Calculated properties

At the rev-vdW-DF2 level, Bi1 Sc1 Te3 (R3m) shows a crystallographic density D_x of 6.60 g/cc and an energy relative to the most stable decomposition products of 24 meV per atom.
At the r2SCAN level, Sc6 Te2 Zn1 (P-62m) shows a heat of formation of -0.70 eV per atom.
According to r2SCAN, As1 Nb2 Ni1 (P21/m) has a heat of formation of -0.54 eV per atom.
According to r2SCAN, Hf1 Ni2 Rh1 (P4/mmm) has a crystallographic density D_x of 12.26 g/cc, an energy relative to the most stable decomposition products of -8 meV per atom, an energy of cohesion of 5.89 eV per atom and a D(E_F) of 0.57 per eV per atom.
According to r2SCAN+rVV10, Ga1 Se1 Y2 (P63/mmc) (remark: with most of the surface rearranged) has a flatness of the equilibrium crystal shape of 1, an average surface energy γ_avg of the Wulff particle of 0.838 J m⁻² and an E_f of a 5 nm nanoparticle of -1.123 eV per atom.
At the r2SCAN level, Cu2 S4 Si1 Sr1 (P3121) shows a CBM effective mass of 0.52 m_e.
At the r2SCAN level, B5 Ir3 W2 (Imm2) shows an elastic shear modulus of 197 GPa and a modulus of elasticity in tension of 492 GPa.
According to r2SCAN+rVV10, Ag2 Ge1 S3 Se1 Zn1 (Cm) has a V/N of 21.8 Å^3/atom.